Computed values

compound, space group, theory, remark, result, experimental value
TlF(100) [Pbcm] covered by WO3(001) [P4/nmm], -, r2SCAN+rVV10, -, separation work 0.245 J/m^2; shortest film–substrate distance 2.88 Å; interface dipole 0.606 eV, -
La2Hf2O7(110) [Fd-3m] covered by KCl(110) [Fm-3m], -, r2SCAN+rVV10, -, separation work 0.474 J/m^2; shortest film–substrate distance 2.57 Å; interface dipole 0.0155 eV, -
"HfGeTe4(010) [Cmc21] covered by LiBr(100) [Fm-3m], fit 2", -, r2SCAN+rVV10, -, separation work 0.160 J/m^2; shortest film–substrate distance 3.06 Å; interface dipole 0.237 eV, -
TiAl(101) [P4/mmm] covered by Au(111) [Fm-3m], -, r2SCAN+rVV10, -, separation work 3.41 J/m^2; shortest film–substrate distance 2.72 Å; ΔΦ (film relative to the substrate) 0.980 eV, -
In0.25Ga0.75As0.1875Sb0.8125/In0.25Al0.75As0.1875Sb0.8125 heterojunction (substrate: GaSb(001)), -, HSE06 + spin-orbit coupling, -, conduction-band edge of the second layer above that of the first layer 0.761 eV; valence-band edge of the first layer above that of the second layer 0.319 eV; calculated E_g(first layer) 0.335 eV; calculated E_g(second layer) 1.42 eV, -
In2Se3-oct on GaS, -, r2SCAN+rVV10, -, interface binding energy 12.1 meV/Å²; interlayer distance 3.65 Å; interface dipole 0.0933 eV, -
In0.1875Ga0.8125Sb/Al0.8125Ga0.1875As0.125Sb0.875 heterojunction (substrate: GaSb(001)), -, HSE06 + spin-orbit coupling, -, conduction-band edge of the second layer above that of the first layer 0.515 eV; valence-band edge of the first layer above that of the second layer 0.485 eV; calculated E_g(first layer) 0.425 eV; calculated E_g(second layer) 1.43 eV, -
Pt/ZnS(001) interface, -, r2SCAN with HSE06 band edges, this method failed a lab check: a barrier's change between two contacts on one III–V crystal; this method failed a lab check: a barrier's change between two nitrides or other such compounds on Si or Ge, n-type Schottky barrier 1.69 eV; p-type Schottky barrier 1.67 eV, "Pt on ZnS: Schottky barrier for electrons 1.84 eV (298 K, vacuum-cleaved surface, photoresponse)"
alpha-quartz SiO2, P3221, r2SCAN meta-GGA, -, density 2.63 g/cm3; signed distance to the hull of all other phases (positive above) -390 meV atom⁻¹; cohesive energy (E_coh) 6.47 eV per atom, "density 2.6 g/cm³ (quartz, citrine variety), cohesive energy 6.3861 eV per atom (α-quartz, 0 K)"
film of SiC(110) [F-43m] on BaAgSb(11-20) [P63/mmc], -, r2SCAN+rVV10 with HSE06 band edges, -, valence-band edge of the film above that of the substrate -1.28 eV; conduction-band edge of the film above that of the substrate 0.589 eV, -
AlP/In0.125Ga0.875P heterojunction (substrate: AlAs0.0625P0.9375(001)), -, HSE06 + spin-orbit coupling, -, conduction-band edge of the second layer above that of the first layer 0.586 eV; valence-band edge of the first layer above that of the second layer -0.625 eV; calculated E_g(first layer) 2.23 eV; calculated E_g(second layer) 2.19 eV, -
"ZnGa2O4(111) [Fd-3m] covered by Zn2SnO4(011) [Imma] [spinel (111)], fit 2", -, r2SCAN+rVV10, -, separation work 2.13 J/m^2; shortest film–substrate distance 1.83 Å; interface dipole 1.43 eV, -
MoO2(101) [P42/mnm]/AlGaN2(100) [Pmc21] [wurtzite (11-20)], -, r2SCAN+rVV10 with HSE06 band edges, this method failed a lab check: a barrier's change between two metals on one substrate, n-type Schottky barrier 1.69 eV; p-type Schottky barrier 2.70 eV, -
film of NaCl(100) [Fm-3m] on Ba3P2O8(0001) [R-3m], -, r2SCAN+rVV10 with HSE06 band edges, -, valence-band edge of the film above that of the substrate -1.07 eV; conduction-band edge of the film above that of the substrate -1.45 eV, -
RuO2 on Ga2AsSb(001), -, r2SCAN meta-GGA, -, interfacial energy per unit area (γ_int) -1.87 J/m^2, -
orthorhombic In1 Mg2 N1 S4 Zn2, Pca21, HSE06 hybrid DFT, -, calculated bandgap 1.60 eV, -